formula & symmetry & case & method & remark & result \\
\hline
Rh$_2$PtIn intermetallic & P4/mmm & Cd-for-In substitution, 1 in 8 & DFT-PBEsol & - & density of states within about 0.4 eV of the Fermi energy 0.929 states/eV per atom \\
Cu$_3$Al intermetallic & P3m1 & Ga-for-Al substitution (site 1 of 2), 12.5% Ga & DFT (LDA) & doubtful: the k-mesh, or the interpolation on it, may be too coarse & density of states within about 0.4 eV of the Fermi energy 0.290 states/eV per atom \\
NiAs-type PtSn & P6$_3$/mmc & Ti-for-Pt substitution, 1 in 16 & DFT-HSE06 & - & density of states within about 0.4 eV of the Fermi energy 0.334 states/eV per atom \\
platinum telluride (Pt$_2$Te$_3$) & C2/m & - & DFT-HSE06 & - & density of states within about 0.4 eV of the Fermi energy 0.245 states/eV per atom \\
Pt$_2$CoNiGa$_2$ intermetallic & P$\bar{1}$ & - & DFT-HSE06 & - & density of states within about 0.4 eV of the Fermi energy 0.257 states/eV per atom; spin polarization P close to the Fermi level -7.04 %; maximum local spin moment 1.901 μ_B \\
La$_2$Pt$_3$Zn$_4$In intermetallic & P$\bar{4}$m2 & neutral antisite Zn on the Pt sublattice (8-fold site), 30-atom cell & N12 & - & density of states within about 0.4 eV of the Fermi energy 0.578 states/eV per atom \\
CrIr3 & Pm-3m & - & r2SCAN+rVV10 & - & density of states within about 0.4 eV of the Fermi energy 0.686 states/eV per atom; spin polarization P close to the Fermi level 33.48 %; maximum local spin moment 2.376 μ_B \\
LaYPd$_5$Ga$_2$ intermetallic & P4/mmm & - & SG4 & - & density of states within about 0.4 eV of the Fermi energy 0.502 states/eV per atom \\
SrLaAg$_{10}$ intermetallic & Pmmm & Au-for-Ag substitution (site 2 of 5), 1 in 20 & DFT-HSE06 & - & density of states within about 0.4 eV of the Fermi energy 0.417 states/eV per atom \\
Ge$_2$Ni$_3$Pd$_3$Si & P31m & neutral antisite Ge on the Ni sublattice, 27-atom cell & optPBE-vdW & - & density of states within about 0.4 eV of the Fermi energy 0.304 states/eV per atom \\
Ca3Cu4Si2 & C2/m & neutral Ca vacancy (13-fold site), 27-atom cell & HISS & - & density of states within about 0.4 eV of the Fermi energy 0.336 states/eV per atom \\
MgZrGa6 & P4/mmm & neutral Mg-on-Ga antisite (site 1 of 2), 32-atom cell & DFT-PBEsol & - & density of states within about 0.4 eV of the Fermi energy 0.367 states/eV per atom \\